SrSi4O9 [Ima2] / a search for surface states (r2SCAN) / calculated in-gap extent of occupied surface states above the bulk VBM 0.00 eV
Ag2BeSiSe4 [I-4] / a search for surface states (r2SCAN+rVV10) (remark: a learned potential puts a cut that couldn't be used 0.16 J/m² lower) / calculated in-gap extent of occupied surface states above the bulk VBM 0.00 eV / calculated band gap narrowing due to unoccupied surface states 0.00 eV